Computed values

pristine AlN(10-10), surface Al atom (bonded to 3 N, and to O of the adsorbate; level with the adsorbate-free surface's top heavy atom) beside intact adsorbed N2O, adsorbed at an areal density of 1.08/nm² | HSE06 ΔSCF on r2SCAN+rVV10 geometries (remark: its lab check passed, but had no case like this) | ΔEB(Al 2p3/2) relative to the substrate line: 0.77 eV
bare amorphous Al2O3 substrate, surface Al atom (bonded to 5 O, and to O of the adsorbate; 0.9 Å below the adsorbate-free surface's top heavy atom) beside intact adsorbed acetylacetone (enol), adsorbed at an areal density of 0.90/nm² | HSE06 ΔSCF on r2SCAN+rVV10 geometries (remark: one small patch, and a learned potential made the glass; at best metastable, as a reacted form is lower) | ΔEB(Al 2p3/2) relative to the substrate line: 0.24 eV
α-quartz SiO2(10-10) with 7.6 vicinal silanols per nm², Al atom (bonded to 3 Cl, and to O of the surface) of intact adsorbed AlCl3, adsorbed at an areal density of 0.76/nm² | HSE06 ΔSCF on r2SCAN+rVV10 geometries (remark: not checked against measurements) | EB(Al 2p3/2) − EB(Al 2p3/2 of Al bonded to 3 Cl in gas-phase AlCl3): -1.66 eV